Computed values

Q: What does r2SCAN give for Y2Rh3Si (R-3m)?
A: The Y 4d contribution to N(EF) in states per eV per Y atom is 0.42, the Rh 4d contribution to N(EF) in states per eV per Rh atom is 0.39 and the Si 3p contribution to N(EF) in states per eV per Si atom is 0.40.

Task: estimate the r2SCAN result for La2Pt4AuSb3 (#115).
Answer: La 5d contribution to N(EF) in states per eV per La atom 0.55, La 4f contribution to N(EF) in states per eV per La atom 0.10, Pt 5d contribution to N(EF) in states per eV per Pt atom 0.26, Au 5d contribution to N(EF) in states per eV per Au atom 0.086, Sb 5s contribution to N(EF) in states per eV per Sb atom 0.031 and Sb 5p contribution to N(EF) in states per eV per Sb atom 0.30

Q: What does r²SCAN+rVV10 give for BaSrZnAl (#160)?
A: The Ba 5d contribution to N(EF) in states per eV per Ba atom is 0.73, the Sr 4d contribution to N(EF) in states per eV per Sr atom is 0.43, the Zn 3d contribution to N(EF) in states per eV per Zn atom is 0.011 and the Al 3p contribution to N(EF) in states per eV per Al atom is 0.69.

Task: estimate the r2SCAN result for Cu2Au3Zn (#65).
Answer: Cu 3d contribution to N(EF) in states per eV per Cu atom 0.11, Au 5d contribution to N(EF) in states per eV per Au atom 0.077 and Zn 3d contribution to N(EF) in states per eV per Zn atom 0.007